Calculated properties

PW6B95-D3(BJ)//ωB97X-D3(BJ) predicts that the gas-phase formation of IrClF$_5$ and BCl$_2$F from IrF$_6$ and BCl$_3$ via ligand exchange (remark: not checked against measurements; strong spin-orbit coupling is left out) has a transition-state enthalpy at 298 K (relative to the separated reactants, quartet path, step 2 of 2) of 55.7 kJ/mol.
DD-RSH-CAM predicts that the point defect As$_{\mathrm{Al}}$ in Al$_7$BN$_8$ (Cm) (ordered alloy, Wyckoff position 4b, coordinated by 4 N at an average distance of 1.90 Å) (remark: this charge state isn't settled) has a shortest As–N separation, defect charge -4 of 2.12 Å and a magnitude of the As displacement from its lattice site for defect charge -4 of 0.72 Å.
r2SCAN+rVV10 gives H2O adsorbed on a full inhibitor layer of methoxytrimethylsilane (bound by SiMe3(OMe) → SiC4H11O* + ½ H2; 2.7 per nm²) on bare tungsten(110) (cell footprint 1.48 nm²) (remark: some of the layer's molecules broke further as it was packed) a d$_{min}$(O_molecule–W_surface) of 2.34 Å, a d$_{min}$(H_molecule–O_surface) of 2.06 Å and a Bader charge of the adsorbate of -0.03 e.
ωB97M-V with measured sublimation enthalpies and rev-vdW-DF2's formation energy of the solid predicts that the reaction Ni(acac)2(g) + 2 SiH4(g) → NiSi2(s) + 3 C2H2(g) + 4 CO(g) + 8 H2(g) (acac: acetylacetonate) (remark: this method missed its lab check) has a reaction enthalpy at 298 K of 9.15 eV.
harmonic transition-state theory on RPBE//rev-vdW-DF2 predicts that the reaction SiBr3N(CH3)2* → SiBr2N(CH3)2* + Br* on Si-terminated tetragonal WSi2(112) has a common logarithm of the rate constant of the back reaction in s⁻¹ per site, at 300 °C and unit coverages of -5.8 and a log10 of the reactive sticking probability at 300 °C of -15.8.
DFT-r2SCAN gives a Ga atom (bonded to 4 O; 3.82 Å from the defect) at an O vacancy holding two H (charge +2; as one H on metal and a hydroxyl; the missing O was bonded to 2 In and 2 Zn; nearest metals Zn at 1.9 Å, In at 2.2 Å, In at 2.2 Å, Zn at 2.6 Å and Zn at 3.5 Å) in amorphous multicomponent oxide with In, Ga and Zn cations in a mole ratio of 2:1:1 (remark: such values missed their lab check; a learned potential made the glass; the sign means little, as η is near 1) a ⁷¹Ga NMR quadrupolar coupling parameter C_Q of 19.6 MHz and an EFG tensor asymmetry of 0.98.
r2SCAN ΔSCF on r2SCAN+rVV10 geometries predicts that a Hf atom (in C9H24HfN3; bonded to 3 N, and to 2 N of the surface) of the adsorbed product of the step N-H* + Hf(NEtMe)4 → N-Hf(NEtMe)3* + HNEtMe on dimerized Si(100) (2×1) fully covered by NH$_2$/H pairs, one per dimer, with the NH$_2$ groups in line along one side of the row (surface concentration Γ = 0.85 nm⁻²) (remark: its lab check passed, but had no case like this; its calibration, in a metal, may not carry over; the product may have lower forms; less sure, as electrons probably drifted into a level that the hole pulls down; less sure for a transition metal in a compound) has a BE(Hf 4f7/2) relative to E$_{vac}$ of the surface prior to adsorption (single-line experimental calibration) of 19.29 eV.
r2SCAN-D4//ωB97X-D3(BJ) predicts that the gas-phase dissociative ionization e⁻ + SiH2(SMe) → SiH2⁺ + SMe + 2 e⁻ (remark: not checked against measurements) has a thermochemical reaction threshold ΔE(0 K) of 11.88 eV.
DFT-HSE06 gives a Si dangling bond (backed by three Si, a model of the Pb1 centre) near the interface of SiO2 on Si(001) (model 2) (1.1 Å into the Si from interface 2, total charge -1, reaction: Si-H → H in one of that atom's back bonds) (remark: one path at one site in one model; the bonds that change differ from those named; this method missed its lab check) an energy of the final state relative to the neutral passivated site alone and an electron at the conduction edge of Si of 1.80 eV.
ωB97M-V//ωB97X-D3(BJ) gives gaseous BeCl (name: beryllium monochloride) (remark: not checked against measurements) a vertical IP of 8.59 eV, an adiabatic IE of 8.50 eV, an electron affinity (vertical) of 1.14 eV, an electron affinity (adiabatic) of 1.24 eV and an anion VDE of 1.37 eV.
r2SCAN+rVV10 predicts that O/NiAl(110) with 17.3 O atoms nm⁻² adsorbed on the originally clean surface (simulation cell with a 0.92 nm² cross-section parallel to the surface) (remark: a rebuilt layer, which a real surface needn't reach; r2SCAN+rVV10's magnetism here may be an artefact) has a mean Bader charge on the unmodified surface, lifted Al bonded to 2 added O of 2.00 e, a Bader charge after modification (mean), lifted surface Al bonded to 2 added O of 2.23 e, a mean intact Al–Ni back-bond length prior to modification for a raised surface Al atom that binds 2 added O of 2.443 Å and an average post-modification Al–Ni bond distance over the unbroken backbonds of lifted surface Al coordinated to 2 added O of 2.325 Å.
ωB97X-D3(BJ) gives gaseous MoOCl(OEt)⁺ (doublet, cation of: chloro(ethoxo)oxomolybdenum) a Hirshfeld spin on Cl of 0.03 and a Hirshfeld spin population on the ethoxy ligand of 0.04.
DFT (LDA) gives polar orthorhombic (Pca21) HfO2 with Si on 6.25% of the cation sites ((001) film at +1% biaxial strain, one quasi-random Hf30Si2O64 cell) (remark: not checked against measurements; the polar phase is strongly distorted) an a-axis lattice parameter of 5.259 Å, a lattice constant b of 4.998 Å and a lattice parameter c of 4.949 Å.
DFT-r2SCAN predicts that Hf4NiP (P4/mcc) (r2SCAN structure) has a Fermi velocity averaged over the Fermi surface of 3.26 ×10⁵ m/s.
HSE06 on r2SCAN geometries predicts that an In atom (bonded to 6 O; 3.52 Å from the defect) at interstitial H (charge -1; as H on metal; nearest metals In at 1.9 Å, Zn at 1.9 Å, Zn at 3.0 Å, In at 3.1 Å and In at 3.3 Å) in amorphous multicomponent oxide with In, Ga and Zn cations in a mole ratio of 5:1:6 (remark: such values missed their lab check, which had only other elements; a learned potential made the glass; usually not the lowest form at this charge; the sign means little, as η is near 1) has a nuclear quadrupole interaction constant C_Q(¹¹⁵In) of 154 MHz.
HSE06 ΔSCF on r2SCAN+rVV10 geometries gives a Ta atom (bonded to 5 N) of gaseous pentakis(dimethylamido)tantalum (Ta(NMe2)5) (isolated-molecule calculation) (remark: its lab check passed, but lacked some of these elements; its calibration, in a metal, may not carry over; less sure for a transition metal in a compound) a Ta 4f7/2 core ionization energy (vacuum-level reference, calibrated using one measured peak) of 29.34 eV.
r2SCAN+rVV10 gives the reaction N-H* + GeCl4 → N-GeCl3* + HCl on amorphous Si$_2$N$_2$O (1.7 NH$_2$/nm², 3.4 OH/nm², 3.4 NH/nm²) (cell footprint 1.18 nm²) (remark: not checked against measurements; its edge-sharing tetrahedra may be unusually reactive; one patch of a glass that a learned potential made; the slab has a lower form) an E(adsorbed products) − E(separated reactants) of -0.37 eV, an overall reaction energy, separated reactants to separated products of 0.04 eV and a gaseous product desorption energy of 0.42 eV.
r2SCAN+rVV10 gives a chlorotrimethylsilane molecule adsorbed on the clean (110) face of GaAs (associative (non-dissociative) adsorption at 0.74 nm⁻²) an adsorbate charge state from Bader charge analysis (net charge, electron gain negative) of 0.02 e and a vacuum energy level shift on adsorption of -0.83 eV.
ωB97X-D3(BJ) predicts that gaseous BN⁻ (doublet, anion of: boron mononitride) has a boron–nitrogen distance of 1.272 Å.
r2SCAN+rVV10 gives perovskite SrTiO3 with 2 Ba for Sr in 8 formula units (one quasi-random cell, stress-free, space group Cm, pseudocubic axes a ≤ b ≤ c) (remark: not checked against measurements; the cell is polar, so this may be a frozen ferroelectric's response; omits the quantum motion that keeps real SrTiO3 non-polar; includes local shifts around the defects) an ionic polarization calculated from formal charges of 14.0 μC/cm2.
B2GP-PLYP-D3(BJ)//ωB97X-D3(BJ) gives the gas-phase dissociation nOctSH → CH2CH2CH2CH2CH2CH2SH + C2H5 (parent molecule: 1-octanethiol) (remark: not checked against measurements) a bond dissociation energy (BDE) at 0 K of 3.64 eV.
HISS predicts that the point defect Ga$_{\mathrm{i}}$ in β-Ga$_2$O$_3$ (total magnetic moment 1 μB for q = +2 and 0 μB for q = +1) (remark: one charge is never the lowest (negative U); such values missed their lab check) has a Franck–Condon relaxation energy in charge state +2 after a vertical transition from charge state +1 of 1.51 eV, a dimensionless Huang–Rhys coupling constant S for the defect relaxing in charge state +2 from its charge +1 geometry of 40, an effective phonon energy ħΩ in charge state +2, along the +2/+1 configuration coordinate of 33 meV, a Franck–Condon relaxation energy in charge state +1 after a vertical transition from charge state +2 of 1.25 eV, a dimensionless Huang–Rhys coupling constant S for the defect relaxing in charge state +1 from its charge +2 geometry of 31 and an effective phonon energy ħΩ in charge state +1, along the +2/+1 configuration coordinate of 36 meV.
PW6B95-D3(BJ) on a saddle from the learned potential OrbMol-v2 gives the vapor-phase conversion of GeCl$_2$ and CH$_3$ into GeCl and CH$_3$Cl by an abstraction mechanism (remark: not checked against measurements; DFT didn't confirm this saddle) a TS electronic energy relative to isolated reactants (doublet surface) of 66.0 kJ mol⁻¹.
transition-state theory on r2SCAN+rVV10 gives dicarbonyl(methylcyclopentadienyl)(nitrosyl)molybdenum adsorbed on a full inhibitor layer of acetic acid (bound by AcOH → C2H3O* + O* + ½ H2; 3.9 per nm²) on bare molybdenum(110) (cell footprint 1.54 nm²) (remark: not checked against measurements; with estimated vibrations) an Arrhenius activation energy of molecular desorption at 250 °C of 0.68 eV, a log10 of the frequency factor for molecular desorption in s⁻¹ at 250 °C of 17.9, a log10 k$_{des}$ (k$_{des}$ in s⁻¹) for desorption of the intact molecule at 150 °C of 9.8, a log10 k$_{des}$ (k$_{des}$ in s⁻¹) for desorption of the intact molecule at 250 °C of 11.4 and a log10 k$_{des}$ (k$_{des}$ in s⁻¹) for desorption of the intact molecule at 350 °C of 12.4.